First-principles data

Compound; Symmetry; Theory; Remark; Bulk over shear modulus; Longitudinal sound speed [km/s]; Transverse sound speed [km/s]; Mean sound speed [km/s]; Debye temperature [K]; Minimum lattice thermal conductivity [W/(m K)]
Pd₂Al₅; C2/c, monoclinic; DFT-r2SCAN; metallic, and in good metals electrons carry most of the heat; 2.12; 6.23; 3.35; 3.74; 443; 1.1